DFT results

Q: What does harmonic transition-state theory on RPBE//rev-vdW-DF2 give for the surface reaction MoO2Br2_ads → MoOBr2_ads + O_ads on Mo(110) with 6.2 × 10¹⁴ cm⁻² of preadsorbed O (in-plane cell area 1.12 nm²) (remark: the layer rearranges into a higher form than its reference, and a lower one may exist; it may split as it lands; may be too fast, as any rise to the separated fragments isn't counted)?
A: The log10 of the forward rate constant in s⁻¹ at 200 °C is 7.9, the log10 of the forward rate constant in s⁻¹ at 300 °C is 8.8 and the log10 of the forward rate constant in s⁻¹ at 400 °C is 9.3.

Q: What does ωB97M-V/C-PCM//B3LYP-D4 give for the reaction in water in which the HO2⁻ anion oxidizes the Ge–H bond of the Ge cluster model Ge(GeH3)3-H (extra explicit H2O: 3, etchant: 1 mol/L, mechanism: one-step oxidation) (remark: this method missed its lab check; probably too high, as this functional overestimates saddles with a long O-O bond)?
A: The ΔG(separated reactants → TS, 25 °C) for concerted formation of Ge–O and H–O and cleavage of Ge–H and O–O is 135.3 kJ/mol.

Task: estimate the CCSD(T)//ωB97X-D3(BJ) result for the formation of RuCl3 and HCl from RuCl4 and a free H atom via gas-phase abstraction (remark: the same calculation in ωB97M-V missed its lab check on activation energies; a ground state's spin is unsure; a far lower saddle may exist; its basis overbinds saddles with such heavy atoms, so the barrier is probably too low).
Answer: doublet TS enthalpy relative to isolated reactants (T = 298 K) -136.9 kJ/mol

Q: What does HSE06 on r2SCAN geometries give for an O atom (bonded to 1 Ga and 2 Zn; 2.82 Å from the defect) at an O vacancy (charge 0; the missing O was bonded to 1 In, 1 Ga and 1 Zn; nearest metals In at 1.4 Å, Ga at 1.6 Å, Zn at 2.3 Å, Zn at 2.8 Å and Zn at 3.0 Å) in amorphous InGaZnO4 (remark: such values missed their lab check; a learned potential made the glass)?
A: The nuclear quadrupole coupling constant C_Q of ¹⁷O is 3.08 MHz.

Q: What does rev-vdW-DF2 give for one copper atom incorporated on the silicon sublattice of CoSi at 3.0 Å below the Co/Si-terminated (100) face?
A: The height of Cu relative to the top atomic plane of the clean surface is -2.97 angstrom, the deviation of the copper atom from the regular lattice position is 0.01 angstrom, the shortest Cu–Co distance is 2.42 angstrom, the shortest Cu–Si distance is 2.62 angstrom, the QTAIM charge of Cu is 0.00 e and the largest host-lattice atomic displacement u_max is 0.16 angstrom.

Q: What does rev-vdW-DF2 give for the (1 0 0) face of orthorhombic titanium monosilicide (TiSi) (Pnma, no. 62) (outer planes as cut: Ti/Ti/Si/Si at depths of 0.0/1.0/1.8/2.4 Å, axes: 6.5 × 3.6 × 5.0 Å) (remark: not checked against measurements)?
A: The WF is 3.9 eV.

Q: What does DFT-HSE06 give for missing oxygen atom in amorphous In-Ga-Zn oxide with In, Ga and Zn in the atomic ratio 1:1:2 (remark: a learned potential made the glass; not checked against measurements)?
A: The σ_sites of the minimum single-hop vacancy hopping barrier, q = +2 is 0.29 eV.

Task: estimate the DFT-HSE06 result for Y3Cu4Ge4 (Immm) (r2SCAN structure, axes a < b < c).
Answer: Sharvin conductance per unit area through the (001) plane 0.186 ×10¹⁵ S/m², Sharvin conductance per unit area through the (100) plane 0.291 ×10¹⁵ S/m², Sharvin conductance per unit area through the (010) plane 0.215 ×10¹⁵ S/m², Sharvin conductance per unit area through the (110) plane 0.288 ×10¹⁵ S/m², Sharvin conductance per unit area through the (101) plane 0.289 ×10¹⁵ S/m² and Sharvin conductance per unit area through the (011) plane 0.221 ×10¹⁵ S/m²